Computed values

BiSb3SeTe5 [Cm], neutral Sb-on-Te antisite (site 3 of 5), 30-atom cell, from the pure elements by r2SCAN+D3(BJ) → defect formation energy 0.9 eV
SnBiSbSe4 [R3m], neutral Sn-on-Bi antisite, 28-atom cell, from the pure elements by PET-OMat-S (machine-learned potential) (remark: doubtful: it includes the strain energy of another functional's geometry) → defect formation energy 0.0 eV
rhombohedral ordered In₀.₅Ga₁.₅O₃ [R3, #146], neutral O vacancy (VO) (site 2 of 2), supercell size: 40 atoms, reference: pure elements by r2SCAN meta-GGA → defect formation energy 4.4 eV
2H-AlP, neutral Al on the P site (AlP), Al-rich case, periodic cell with 36 atoms by r2SCAN meta-GGA (remark: doubtful: it includes the strain energy of another functional's geometry) → defect formation energy 3.3 eV
rhombohedral Li₂TaNbO₆ [R3, #146], neutral Ta vacancy (VTa), supercell size: 40 atoms, reference: pure elements by DFT (PBE) → defect formation energy 17.3 eV
trigonal ordered HfS₀.₅Se₁.₅ [P3m1, #156], neutral S on the Hf site (SHf) (next to 6 Se), supercell size: 24 atoms, reference: pure elements by PBE+D3(BJ) → defect formation energy 5.3 eV
trigonal ordered Si₀.₅Ge₀.₃₇₅Sn₀.₁₂₅ [P3m1, #156], neutral Ge self-interstitial (Geᵢ), supercell size: 32 atoms, reference: pure elements by DFT (PBE) → defect formation energy 2.0 eV
orthorhombic ordered InP₀.₂₅Sb₀.₇₅ [Pmm2, #25], neutral In on the P site (InP), supercell size: 32 atoms, reference: pure elements by MACE-MPA-0 (machine-learned potential) → defect formation energy 1.0 eV